First-principles data

Within PBEsol, InSiP [R3m] is found to have a B0 of 72 GPa.

Within HISS, Pd₃Zr₂Mg [P4/mmm] is found to have a volume per atom of 18 Å³ per atom.